First-principles data

Compound & Space group & Functional & mh* (∥ a) [m0] & Hole mass parallel to the c-axis [m0] & mh* (∥ b) [m0] \\
\hline
CsCuNpSe₃ & No. 63 & r²SCAN+rVV10 & 0.75 & 1.8 & 36 \\